| Formula | Space group | System | Theory | Remark | Substitution energy [eV] |
|---|---|---|---|---|---|
| InGa$_4$Al$_3$Se$_8$ | P3m1, No. 156 | Zn$_{Al}$ center (site 1 of 3), 1/12 substitution | PET-OMat-S+D3(BJ) (machine-learned potential) | - | 0.56 |
| Pt$_2$AgGa | P4/mmm, No. 123 | Al$_{Ga}$ center, 1/8 substitution | BLYP | doubtful: it includes the strain energy of another functional's geometry | -1.53 |
| Al$_8$As$_5$Sb$_3$ | P1, No. 1 | Ge$_{Sb}$ center (site 3 of 3), 1/6 substitution | SevenNet-l3i5 (machine-learned potential) | - | 0.22 |
| TiWMn$_4$ | F$\bar{4}$3m, No. 216 | Mg$_{Ti}$ center, 1/4 substitution | r2SCAN+rVV10 | - | 1.54 |
| TaV$_2$W$_3$ | P4/mmm, No. 123 | Mo$_{W}$ center (next to 8 V and 6 W), 1/12 substitution | r2SCAN+D3(BJ)-ATM | - | -0.04 |
| TaPd$_2$ | Immm, No. 71 | Mg$_{Pd}$ center, 1/18 substitution | HSE06 | doubtful: it includes the strain energy of another functional's geometry | 0.99 |
| Pb6SSe3Te2 | Pmm2 | Ga substituting for Pb (site 1 of 6), 1 in 24 | PBEsol | doubtful | 0.55 |
| Bi3IrO7 | No. 63 | N substituting for O (N_O) (site 2 of 4), 1 in 28 | HSE06 | - | 1.63 |
| Ga8P7As | Fmm2 | In substituting for Ga (site 4 of 4), 1 in 24 | PET-MAD-S 1.6 (machine-learned potential) | - | 0.42 |
| GdBi$_2$O$_4$Cl | P4/mmm, No. 123 | S$_{O}$ center, 1/16 substitution | r2SCAN | doubtful: it includes the strain energy of another functional's geometry | 3.98 |
| KAgSe | P4/nmm, No. 129 | Cd$_{Ag}$ center, 1/8 substitution | r2SCAN | - | 0.43 |
| Y$_2$Sc$_5$AlN$_8$ | C2/m, No. 12 | P$_{N}$ center (next to 4 Sc and 2 Y), 1/16 substitution | r2SCAN | - | 3.39 |
| SnGe$_3$SeTe$_3$ | Cm, No. 8 | Al$_{Ge}$ center (site 3 of 3), 1/18 substitution | PET-OMat-S (machine-learned potential) | - | -0.21 |
| Rb$_2$SnAs$_2$ | Ibam, No. 72 | Te$_{As}$ center, 1/12 substitution | r2SCAN | - | -0.17 |
| V15Ru | Pm-3m | Fe substituting for V (site 4 of 4), 1 in 30 | LDA | doubtful: it includes the strain energy of another functional's geometry | -0.76 |
| Mg$_5$Au$_3$ | P6$_3$/mcm, No. 193 | Li$_{Mg}$ center (8-fold site), 1/20 substitution | r2SCAN | - | -0.03 |
| B2 cobalt aluminide | Pm$\bar{3}$m, No. 221 | Rh$_{Co}$ center, 1/16 substitution | PBEsol | - | -0.74 |
| InAl$_3$Te$_4$ | P6$_3$mc, No. 186 | Bi$_{Te}$ center (site 1 of 4), 1/24 substitution | N12 | doubtful: it includes the strain energy of another functional's geometry | 1.65 |
| Ti3Zn3N | Fd-3m | In substituting for Zn (6-fold site), 1 in 12 | r2SCAN+rVV10 | - | 0.53 |
| cubic double perovskite strontium aluminum niobate | - | Te$_{Al}$ center, 1/4 substitution | r2SCAN+rVV10 | - | 10.39 |
| TiWCo$_4$ | P$\bar{6}$m2, No. 187 | Sc$_{Ti}$ center, 1/6 substitution | SevenNet-0 (machine-learned potential) | - | 0.29 |
| Ru$_7$B$_3$ | P6$_3$mc, No. 186 | Pt$_{Ru}$ center (site 1 of 3), 1/28 substitution | r2SCAN | - | 0.23 |
| B2 IrAl | Pm$\bar{3}$m, No. 221 | Ge$_{Ir}$ center, 1/16 substitution | HSE06 | - | 4.10 |
| Sr$_2$CaO$_3$ | P$\bar{3}$m1, No. 164 | Ba$_{Sr}$ center, 1/8 substitution | HSE06 | doubtful: it includes the strain energy of another functional's geometry | 0.80 |